Calculated properties

PET-OMat-S (machine-learned potential) gives tetragonal Ir3Zr2Mg (space group P4/mmm) a lowest ω_opt(Γ) (< 0 if imaginary) of 78.02 1/cm.